DFT results

compound; system; theory; remark; ECoN in cation layer 1 from the surface (mean of both sides); ECoN in cation layer 2 from the surface (mean of both sides); ECoN in cation layer 3 from the surface (mean of both sides)
free-standing (100) film of 6 cation layers cut from body-centred tetragonal (P42/mnm) ZnO; indexed on a 5.5 × 5.5 × 3.3 Å cell, 2×1 cell, with 4 H2O taken up on each face per 36 Å² cell; r2SCAN+rVV10; not checked against measurements; 3.9; 4.0; 4.0